[r2SCAN+U] cubic Cu₄VSeCl₆ in F4̄3m: computed band gap = 0.00 eV
[GGA-PBEsol] trigonal CoOsIr in P3m1: computed band gap = 0.00 eV